DFT results

GaCsSe3 (No. 14) by r²SCAN+rVV10 -> net moment 0.00 μB per atom
GaOsY (No. 62) by DFT (r2SCAN) -> net moment 0.00 μB per atom
Sr4MnO5 (Pmn21) by DFT (r2SCAN) -> net moment 0.00 μB per atom
AuMgCl3 (No. 62) by DFT (r2SCAN) -> net moment 0.00 μB per atom
(C6H8O4)(Br2) (No. 2) by r²SCAN+D4 -> net moment 0.00 μB per atom
ZnIn2Se4 (I-4) by r²SCAN+rVV10 -> net moment 0.00 μB per atom
ScMnF6 (No. 12) by DFT (r2SCAN) (remark: the magnetic order is undecided) -> net moment 0.50 μB per atom
Al3Cu3Ta4Si2 (No. 38) by DFT (PBE) -> net moment 0.00 μB per atom
Mn2BaOS2 (No. 123) by r²SCAN+rVV10 -> net moment 0.00 μB per atom
LuCs2O2F (No. 63) by HSEsol -> net moment 0.00 μB per atom
IrSr3Cl3 (No. 221) by DFT (r2SCAN) -> net moment 0.00 μB per atom
AsNS2F6 (C2/m) by rev-vdW-DF2 -> net moment 0.00 μB per atom
Al2MnBeO6 (No. 2) by r²SCAN+U -> net moment 0.00 μB per atom
GaZr5Sb3 (No. 63) by DFT (r2SCAN) -> net moment 0.00 μB per atom
CrMgRb2F6 (No. 123) by hybrid DFT (HSE06) -> net moment 0.00 μB per atom
Fr2TeAt6 (No. 164) by r²SCAN+rVV10 -> net moment 0.00 μB per atom